Simulation summary

r2SCAN run on WO3 in P21/c, monoclinic, ruthenium interstitial defect finished: distance from the Ru atom to its nearest neighbour, O (charge +6) = 1.80 Å, distance from the Ru atom to its nearest neighbour, O (charge +5) = 1.95 Å, distance from the Ru atom to its nearest neighbour, O (charge +4) = 1.96 Å, distance from the Ru atom to its nearest neighbour, O (charge +3) = 2.00 Å, distance from the Ru atom to its nearest neighbour, O (charge +2) = 2.05 Å
r2SCAN+rVV10 run on freestanding (101)-oriented ZrO2 thin film 8 cation layers thick, cut from the ferroelectric orthorhombic Pca2_1 phase, polar c axis, in-plane lattice parameters relaxed, as-cut surface areas, clean surfaces, faces labeled by the as-cut polarization (remark: not checked against measurements; the film left that phase as it relaxed, and what it became depends on the search) finished: lower principal in-plane strain from the bulk's lattice (positive if tensile) = -0.84 %, higher principal in-plane strain from the bulk's lattice (positive if tensile) = 1.60 %, energy gained by relaxing the in-plane lattice = 8.9 meV per cation
PBEsol (partly with r2SCAN force constants) + T-matrix and Boltzmann transport run on 3C-SiC, indium incorporated on the carbon sublattice, 1 × 10^20 defects per cm^3, each with charge +1 and 2 unpaired electrons, no phonon scattering by free carriers (remark: the same calculation in r2SCAN missed its lab check on dopants that give free carriers; the defect's scattering is probably a little low; leaves out scattering by the defect's spin or reorientation; may not be converged in the phonon mesh; rough, as its electronic state depends on the k-points) finished: reduction of the lattice thermal conductivity at 300 K = 73 %, added thermal resistivity at 300 K = 5.6 m K/kW
LC-ωPBE-D3(BJ)/SMD//B3LYP-D4 run on Si–N bond cleavage in the silicon nitride cluster model Si(NHSiH3)(NH2)2-NH2 by HF with H3PO4 in aqueous solution, reactants plus 3 explicit H2O, preformed etchant complex conc. 1 M, associative mechanism (remark: this method missed its lab check) finished: Gibbs energy of the fourth transition state relative to the separated reactants (Si-O breaks and H transfer, 25 °C) = -32.7 kJ/mol, Gibbs energy of the fourth intermediate relative to the separated reactants (adduct, 25 °C) = -94.0 kJ/mol, Gibbs energy of the fifth transition state relative to the separated reactants (Si-N breaks, 25 °C) = -53.9 kJ/mol, Gibbs energy of the product complex relative to the separated reactants (25 °C) = -134.2 kJ/mol
PBEsol ΔSCF on r2SCAN+rVV10 geometries run on GaAs(110), with one OH on each top Ga and one H on each top As, Cl atom (in Cl5Si2; bonded to Si; one of 5 alike) of the adsorbed product of the step O-H* + Si2Cl6 → O-Si(SiCl3)Cl2* + HCl (SiCl3 = trichlorosilyl), coverage 0.74 per nm² (remark: its lab check passed, but had no case like this; the surface is metastable, as it has a lower form; the product may have lower forms) finished: core-level Cl 2p3/2 binding energy (from the vacuum level of the adsorbate-free surface, calibrated to one measured line) = 205.21 eV
r2SCAN+rVV10 run on vitreous Hf2Si2O5N2, reaction Si-O + NH3 → Si-NH2 + H-O of one molecule with one Si-O bond, one typical bond, r = 1.6 Å, attacked Si with CN_O = 2 and CN_N = 2, leaving O with CN_Si = 1 and CN_Hf = 2, leaving-atom angles to the bond 94°/154° (remark: barely checked against measurements; a learned potential made the glass; other bonds change too; probably about 0.2 eV too low, to judge by coupled cluster on molecules; the search is unsure in glasses with a metal; the highest of 3 saddles; a higher saddle may lie on the way) finished: transition-state energy (relative to the free gas and the empty glass) = 2.37 eV
PBEsol + defect scattering theory run on NiSi2 in Fm-3m, cubic, Co on Ni's site near Ni on Si's site (remark: not checked against measurements; the real crystal may never be dilute in its defects; probably only metastable against splitting into two defects) finished: residual resistivity in the dilute limit = 15.9 μΩ cm per at.%
r2SCAN on r2SCAN+rVV10 geometries run on clean Cu(100) surface, intact adsorbed hexafluoroacetylacetone (enol), adsorption density 0.99 nm⁻² finished: work function with the adsorbate = 5.03 eV
r2SCAN run on zinc-blende InP, sodium interstitial defect, defect charge of +1 finished: distance from Na to P (the 4 nearest P) = 2.63 Å, stretching force constant between Na and P (the 4 nearest P) = 3.1 eV/Å², distance from Na to In (the 6 nearest In) = 3.08 Å, stretching force constant between Na and In (the 6 nearest In) = 1.4 eV/Å²
RPBE//r2SCAN+rVV10 run on β-Si3N4(0001) with 6.0 F and 6.0 NH per nm², after adsorbing 5.3 HF per nm², 1.50 nm² cell (remark: a rebuilt layer, which a real surface needn't reach) finished: shift of the vacuum level from the unmodified surface (against the potential deep in the slab) = -0.56 eV
finite-field PBEsol run on diamond(111) with 1 ML of H (one on each surface C atom), those unreacted C-H bonds that were held in place (11 per cell) around the step C-H* + Hf(NMe2)4 → C-Hf(NMe2)3* + HNMe2, cell covering 0.9 square nanometres (remark: not checked against measurements; the product may have lower forms; each bond is taken as a local mode) finished: summed infrared intensity of their stretches (after the step, field normal to the surface) = 124 km/mol
HSE06 run on Ga dangling bond (backed by two As and one O) with added NH2 near the interface of Al2O3 on Ga-terminated GaAs(001), d = 0.7 Å into GaAs, measured from interface 1 (Al2O3 on the upper, cation-terminated (001) face of GaAs) (remark: one site in one model; the site was built around H, so may be tight; a lower structure may be missing; the passivant also bonds to other atoms; not checked against measurements) finished: binding energy (positive if bound) relative to a free NH2 radical (charge 0 before and after) = 3.79 eV, binding energy (positive if bound) relative to a free NH2 radical (Fermi level at the VBM of GaAs) = 2.64 eV, binding energy (positive if bound) relative to a free NH2 radical (Fermi level at mid-gap of GaAs) = 3.27 eV, binding energy (positive if bound) relative to a free NH2 radical (Fermi level at the CBM of GaAs) = 3.66 eV
HSE06 on r2SCAN geometries (VASP) run on CdSe in P63mc, hexagonal, Cl substituting for Se at the I2 intrinsic stacking fault on (0001), defect charge of +1 (remark: not checked against measurements; uncertain by about 0.01 eV from the potential step across the fault) finished: segregation energy (on the site nearest the fault plane, negative if bound, from the side of the polar fault on which the guest's energy is lower) = 0.027 eV, segregation energy (on the lowest site near the fault, negative if bound, from the side of the polar fault on which the guest's energy is lower) = -0.003 eV
RPBE//r2SCAN+rVV10 run on initially clean Ag(111) after adsorption of 13.9 S atoms per nm², simulation cell with a 0.86 nm² cross-section parallel to the surface (remark: a rebuilt layer, which a real surface needn't reach; r2SCAN+rVV10 missed its lab check on level shifts) finished: work function = 5.06 eV, change in work function from the unmodified surface = 0.80 eV
PBEsol + non-self-consistent spin-orbit coupling on rescaled r2SCAN geometries run on TaC in Fm-3m, cubic, unsupported (110) film with a thickness of 1.74 nm, made, 11-layer slab at 300 K, current in the [1-10] direction (remark: not checked against measurements) finished: ballistic conductance per width (Fermi level shifted by -0.2 eV) = 13.7 G₀/nm, ballistic conductance per width (Fermi level shifted by -0.1 eV) = 13.8 G₀/nm, ballistic conductance per width (Fermi level shifted by +0.1 eV) = 12.9 G₀/nm, ballistic conductance per width (Fermi level shifted by +0.2 eV) = 12.4 G₀/nm
r2SCAN on r2SCAN+rVV10 geometries run on clean (100) facet of the cubic polymorph of TaN (distorted structure), surface N atom (bonded to 4 Ta, and to Al of the adsorbate; 0.2 Å above the adsorbate-free surface's top heavy atom) beside intact adsorbed AlEt3, adsorption density 0.65 nm⁻² (remark: the thin slab distorts; the surface is metastable, as it has a lower form) finished: Bader charge of N (ground state) = -1.83 e, Bader charge of N (with the core hole, counting its charge) = -1.52 e
HSE06 on r2SCAN geometries run on amorphous InGaZnO_x (In/Ga/Zn molar ratio 1/2/1), In atom (bonded to 6 O; to 5 O without the defect; 3.80 Å from the defect) at interstitial H (charge -1; as a hydroxyl; nearest metals Zn at 2.3 Å, Zn at 2.4 Å, Zn at 2.6 Å, Ga at 2.8 Å and Ga at 3.5 Å) (remark: such values missed their lab check, which had only other elements; a learned potential made the glass; metals trap two of the electrons, and in HSE06 such forms are almost never as stable as charge +1; includes a lasting rearrangement of the glass; the sign means little, as η is near 1) finished: quadrupole coupling C_Q of ¹¹⁵In = 197 MHz
r2SCAN on r2SCAN+rVV10 geometries run on H/Ru(0001) (1 ML, fcc hollow), intact adsorbed PCl3, adsorption density 0.99 nm⁻² finished: work function with the adsorbate = 4.82 eV
RPBE//r2SCAN+rVV10 run on clean GaAs(110) with its in-plane lattice constants changed by −3.0%, neutral P atom on As's site, cell cross-section 1.27 nm² parallel to the surface (remark: r2SCAN+rVV10 missed its lab check) finished: segregation energy from the sixth atomic layer to the top atomic layer (negative if favourable) = 0.28 eV, segregation energy from the sixth atomic layer to the second atomic layer (negative if favourable) = 0.01 eV, segregation energy from the sixth atomic layer to the third atomic layer (negative if favourable) = 0.05 eV, segregation energy from the sixth atomic layer to the fourth atomic layer (negative if favourable) = 0.00 eV
r2SCAN run on MoSi2 in I4/mmm, S migration by the interstitial mechanism, at the highest saddle for diffusion within the (001) plane, S next to 2 Si and 3 Mo, host Si displaced off the lattice sites (remark: rough, from a coarse k-mesh) finished: relaxation volume = 24.5 Å³
G0W0@ωB97X-D3(BJ)//ωB97X-D3(BJ) run on gaseous InH(NMe2)2, name: bis(dimethylamido)hydridoindium (remark: not checked against measurements) finished: binding energy of occupied level 2 (counted from the highest, with levels of like energy grouped) = 8.4 eV, binding energy of occupied level 3 (counted from the highest, with levels of like energy grouped) = 10.7 eV, binding energy of occupied level 4 (counted from the highest, with levels of like energy grouped) = 10.8 eV, binding energy of occupied level 5 (counted from the highest, with levels of like energy grouped) = 12.7 eV, binding energy of occupied level 6 (counted from the highest, with levels of like energy grouped) = 13.0 eV, binding energy of occupied level 7 (counted from the highest, with levels of like energy grouped) = 13.2 eV
LAK on r2SCAN geometries run on amorphous InGaZnO_x (In/Ga/Zn molar ratio 3/1/1), O atom (of a hydroxyl; neighbours Ga at 1.88 Å (which has 4 O), Ga at 2.02 Å (5 O); H at 0.975 Å; 0.97 Å from the defect) at interstitial H (charge -1; as a hydroxyl; nearest metals Ga at 2.4 Å, Ga at 2.4 Å, In at 3.0 Å, In at 3.0 Å and Zn at 3.3 Å) (remark: such values missed their lab check; a learned potential made the glass; metals trap two of the electrons, and in HSE06 such forms are almost never as stable as charge +1; includes a lasting rearrangement of the glass; the sign means little, as η is near 1) finished: quadrupole coupling C_Q of ¹⁷O = 6.49 MHz, field-gradient asymmetry η = 0.97
HSE06 run on zincite (ZnO), tin incorporated on the zinc sublattice adjacent to a vacant zinc site, charge-state-specific ground-state geometry (remark: energies and stresses disagree on it; not checked against measurements) finished: pressure coefficient of the transition level's height above the valence band (+1/0) = -18 meV/GPa, pressure coefficient of the transition level's depth below the conduction band (+1/0) = 34 meV/GPa
r2SCAN run on amorphous InGaZnO_x (In/Ga/Zn molar ratio 3/1/2), In atom (bonded to 5 O and 1 H; to 6 O without the defect; 2.25 Å from the defect) at an O vacancy holding two H (charge +2; as one H on metal and a hydroxyl; the missing O was bonded to 4 In; nearest metals In at 2.1 Å, In at 2.3 Å, In at 2.3 Å, In at 2.6 Å and Ga at 3.5 Å) (remark: such values missed their lab check, which had only other elements; a learned potential made the glass) finished: quadrupole coupling C_Q of ¹¹⁵In = 133 MHz, field-gradient asymmetry η = 0.42
r2SCAN on HSE06 geometries run on α-Al2O3 in R-3c, Y on Al's site next to Zn on Al's site, charge +2, spin 3/2, about C1 symmetry, nucleus: O with 3 Al at 1.87 to 2.01 Å, 4.75 Å from the atom with the most spin (remark: the ground state is unsure; in a test radical the isotropic part was over 25% off the all-electron value) finished: isotropic ¹⁷O hyperfine coupling a = -24.6 MHz, axial ¹⁷O hyperfine coupling b (A∥ = a + 2b) = -30.5 MHz
DD-r2SCAN run on zinc-blende ZnS in F-43m, Ag on Zn's site, net spin 1 μB at charge 0 and 0 μB at charge -1 (remark: such values missed their lab check) finished: emission width at 0 K (electron capture at charge 0) = 0.20 eV, emission width at 0 K (hole capture at charge -1) = 0.18 eV
HISS run on MgO in Fm-3m, Fe on Mg's site, net spin 5 μB at charge +1 and 4 μB at charge 0 (remark: this method missed its lab check) finished: transition level above valence band (+1/0) = 3.28 eV, transition level below conduction band (+1/0) = 4.53 eV
r2SCAN+rVV10 with PBEsol's Born charges and ε∞ run on SrHfO3 in the perovskite structure with 1 In and 1 F substituting for Hf and O, respectively, per 8 f.u., stress-free P1 cell, most stable ordering found, pseudocubic frame with a ≤ b ≤ c, single-domain state at 0 K, strain held fixed (remark: this method missed its lab check) finished: mean static permittivity = 24.6, static permittivity along a = 23.6, static permittivity along b = 23.7, static permittivity along c = 26.5
r2SCAN with semicore states run on amorphous InGaZnO_x (In/Ga/Zn molar ratio 2/3/1), O atom (bonded to 1 In, 1 Ga and 1 Zn at 1.88 to 2.12 Å), melt-quench model no. 3, without defects (remark: such values missed their lab check; a learned potential made the glass) finished: quadrupole coupling C_Q of ¹⁷O = -3.59 MHz
r2SCAN molecular dynamics run on initially bare W(110), then modified (added H: 21.2 per nm²), recoil ejection of WH from the surface, kick along the outward normal to the group WH as a whole with ligands that it shared with its neighbours, which has 10 W-W, 3 W-H and 1 H-W bonds to the surface and whose W lies 1.21 Å below the highest atom, 0.85 nm² cell at 0 K, one trajectory after a recoil of 10.95 eV, the departing fragment being the kicked atoms with any ligands that hung on them, less any that have broken away finished: rise of the departing fragment (at 16.19 fs) = 0.53 Å, rise of the departing fragment (at 33.79 fs) = 1.06 Å, rise of the departing fragment (at 51.39 fs) = 1.53 Å, rise of the departing fragment (at 73.39 fs) = 2.04 Å, rise of the departing fragment (at 97.59 fs) = 2.51 Å, rise of the departing fragment (at 134.99 fs) = 3.02 Å
PBEsol run on hydroxylated monoclinic HfO2(-111) with terminal and bridging OH densities of 2.3 and 2.3 nm⁻² respectively, band of the symmetric C-H stretch of CH2 bonded to two C (mixed with the symmetric C-H stretch of CH3 bonded to C; one mode per cell) at the reacting site after the step O-H* + Si(nPr)Cl3 → O-Si(nPr)Cl2* + HCl, cell covering 1.3 square nanometres (remark: such values missed their lab check in r2SCAN+rVV10; the product may have lower forms) finished: harmonic wavenumber = 2947 cm-1
r2SCAN run on a-InGaO (In:Ga = 1:1), O atom (bonded to 1 In and 3 Ga; 2.91 Å from the defect) at interstitial H (charge -1; as a hydroxyl; nearest metals Ga at 2.3 Å, In at 2.6 Å, In at 2.7 Å, Ga at 2.7 Å and Ga at 2.7 Å) (remark: not checked against measurements; a learned potential made the glass; metals trap two of the electrons, and in HSE06 such forms are almost never as stable as charge +1; includes a lasting rearrangement of the glass; without the cell's charged background, about 0.2 eV higher per unit of positive charge; with the core hole its sign may differ) finished: initial-state O 1s binding-energy shift (relative to its element's mean in the defect-free film) = -0.05 eV, initial-state O 1s binding-energy shift (relative to the same atom without the defect) = -0.01 eV